Task: estimate the DFT (r2SCAN) result for MgZn6S6Se (R3m) (-1% biaxial strain in the (0001) plane).
Answer: hole effective mass m_h* harmonically averaged over directions 0.463 m0, total energy per atom referenced to zero strain 2.045 meV atom⁻¹ and average in-plane stress (σ_xx + σ_yy)/2 (tensile > 0) -1.531 GPa

Task: estimate the DFT (r2SCAN) result for Pt₃SSe₅ (P31m, trigonal) (remark: doubtful: it includes the strain energy of another functional's geometry).
Answer: formation energy -0.44 eV atom⁻¹

Task: estimate the DFT (r2SCAN) result for lithium hafnium iridium germanide (LiHfIrGe) (F-43m, cubic).
Answer: C44 108.9 GPa, Voigt-Reuss-Hill Poisson ratio ν_VRH 0.302, polycrystalline longitudinal sound velocity 4.647 km/s, polycrystalline transverse sound velocity 2.475 km/s and Debye temperature Θ_D from the average sound velocity 333.4 K

Q: What does DFT (r2SCAN) give for Co4Pt5Cu (P4/mmm)?
A: The lowest Γ-point phonon frequency excluding acoustic modes (imaginary reported as negative) is 44.12 cm^-1.

Task: estimate the DFT (PBEsol) result for intermetallic Ti₂Cu₃ (P4/nmm, tetragonal) (+3.6% biaxial strain in the (001) plane, other dimensions held).
Answer: density of states within about 0.2 eV of the Fermi energy 0.504 states/eV per atom, spin polarization P close to the Fermi level 0.81 %, highest spin moment of any atom 0.239 μB, total energy per atom referenced to zero strain 33.36 meV atom⁻¹ and average in-plane stress (σ_xx + σ_yy)/2 (tensile > 0) 10.22 GPa

Task: estimate the PET-OMat-S (machine-learned potential) result for uranium silicide (USi₃) (Pm-3m, cubic) (+1.5% biaxial strain in the (001) plane).
Answer: lowest Γ-point phonon frequency excluding acoustic modes (imaginary reported as negative) 164.1 cm^-1

Task: estimate the vdW-DF3-opt2 result for Ge₃Bi₂Te₆ (R-3m, rhombohedral) (+5.4% shear strain between [1-100] and [0001]).
Answer: conduction-band effective mass 0.12 m0

Q: What does DFT (PBEsol) give for aluminum ruthenium nickel carbide (AlRuNi₂C) (P4/mmm, tetragonal)?
A: The formation energy is -0.22 eV atom⁻¹.

Task: estimate the BLYP result for lead germanide (PbGe₃) (P-4m2, tetragonal) (-1% biaxial strain in the (110) plane).
Answer: density of states within about 0.2 eV of the Fermi energy 0.186 states/eV per atom, Fermi-surface average of v_F 5.720 10⁵ m/s, total energy per atom referenced to zero strain 1.044 meV atom⁻¹ and average in-plane stress (σ_xx + σ_yy)/2 (tensile > 0) -0.612 GPa

Q: What does DFT (r2SCAN) give for WSn₃S₂Se₆ (P3m1, trigonal) (remark: doubtful: it includes the strain energy of another functional's geometry)?
A: The formation energy is -0.19 eV atom⁻¹.

Q: What does GAM give for TiTaSi (I4/mmm)?
A: The mean atomic volume is 15.9 Å^3/atom.

Task: estimate the PET-MAD-S 1.6+D3(BJ) (machine-learned potential) result for Te2SbAsCl2 (Cm).
Answer: shear modulus (VRH average) 12.90 GPa, polycrystalline Young's modulus (Hill) 31.35 GPa and Voigt-Reuss-Hill Poisson ratio ν_VRH 0.215

Q: What does DFT (PBEsol) give for intermetallic HfScRu (Pmmm, orthorhombic)?
A: The mean atomic volume is 18.2 Å^3/atom.

Task: estimate the DFT (PBEsol) result for Pb2Ti2O5 (Pmmm).
Answer: formation energy -2.15 eV atom⁻¹

Task: estimate the BEEF-vdW result for intermetallic Pt₂NiAgCo₈ (P2/m, monoclinic).
Answer: density of states within about 0.4 eV of the Fermi energy 1.061 states/eV per atom, spin polarization P close to the Fermi level -69.60 % and highest spin moment of any atom 1.743 μB

Q: What does DFT (PBEsol) give for NiCo4Ga3 (P4/mmm)?
A: The density of states within about 0.2 eV of the Fermi energy is 0.794 states/eV per atom, the spin polarization P close to the Fermi level is -45.66 % and the highest spin moment of any atom is 0.907 μB.

Task: estimate the rev-vdW-DF2+SOC result for NbSnS2Se2 (P-3m1).
Answer: density of states within about 0.2 eV of the Fermi energy 0.379 states/eV per atom

Task: estimate the DFT (r2SCAN) result for magnesium niobium oxide (Mg₂Nb₃O₈) (C2/m, monoclinic) (remark: doubtful: a missing or small moment may come from starting with too little spin, or none).
Answer: density of states within about 0.4 eV of the Fermi energy 0.252 states/eV per atom

Task: estimate the DFT (r2SCAN) result for ordered Mg₀.₄Cd₀.₄Zn₀.₂Te (Imm2, orthorhombic).
Answer: hole effective mass m_h* harmonically averaged over directions 0.337 m0 and median optical transition energy 4.999 eV

Task: estimate the DFT (r2SCAN) result for barium silver copper germanide (Ba₂Ag₄CuGe₃) (P-4m2, tetragonal).
Answer: mean atomic volume 22.7 Å^3/atom

Q: What does PET-OMat-S (machine-learned potential) give for ordered Cd₀.₅Hg₀.₅S₀.₅Se₀.₅ (P3m1, trigonal)?
A: The bulk elastic modulus is 47 GPa.

Task: estimate the GFN1-xTB (tight binding) result for WSSe (Cm) (remark: doubtful: it relaxed to a cell whose proportions differ from the given one's by over 8%).
Answer: mean atomic volume 17.7 Å^3/atom

Q: What does HSE03 give for TiNbW2Al12 (Pmmm)?
A: The calculated band gap is 0.00 eV.

Task: estimate the PBEsol+DMFT result for nickel vanadium oxide (NiVO₄) (P2/c, monoclinic).
Answer: maximum dynamically screened moment of a d shell in the paramagnetic state 0.862 μB, maximum instantaneous local moment of a d shell 1.401 μB and effective mass enhancement 2.901

Q: What does DFT (r2SCAN) give for magnesium vanadium oxide (MgV₂O₄) (R3m, rhombohedral) (remark: not the ground state)?
A: The formation energy is -2.76 eV atom⁻¹.

Task: estimate the AM05 result for rubidium beryllium arsenide (RbBe₄As₃) (P4/mmm, tetragonal) (on the lattice of CsBe4As3).
Answer: conduction-band effective mass 0.39 m0

Task: estimate the PBE0 result for copper gold aluminum selenide (CuAuAl₂Se₄) (I-4, tetragonal) (at 2 GPa).
Answer: calculated band gap 2.53 eV

Task: estimate the r2SCANh result for CuFeCl3I (P1) (remark: not the ground state).
Answer: calculated band gap 1.42 eV

Q: What does SevenNet-0 (machine-learned potential) give for RbMg4Sb3 (P4/mmm)?
A: The formation energy is -0.46 eV atom⁻¹.

Q: What does DFT (r2SCAN) give for UNiCu4 (F-43m)?
A: The calculated band gap is 0.27 eV.

Q: What does hybrid DFT (HSE06) give for intermetallic RuCo₃Ni₂ (Amm2, orthorhombic)?
A: The density of states within about 0.2 eV of the Fermi energy is 0.368 states/eV per atom, the spin polarization P close to the Fermi level is -16.92 % and the highest spin moment of any atom is 2.172 μB.

Q: What does hybrid DFT (HSE06) give for lutetium aluminum hydride (LuAlH₆) (R-3m, rhombohedral)?
A: The lattice parameter along the a axis is 6.159 Å, the lattice parameter c is 5.898 Å, the density is 5.347 g/cm^3, the mean NN distance is 1.773 Å, the smallest first-neighbour distance of lutetium is 2.245 Å and the longest Lu bond length in the first coordination shell is 2.278 Å.